First-principles data

According to HSE06, barium zincate in #152 (+1% [0001] uniaxial strain) has a calculated smallest direct gap of 3.942 eV, an energy relative to the unstrained cell of 0.436 meV/atom and a uniaxial stress, positive in tension of 0.848 GPa.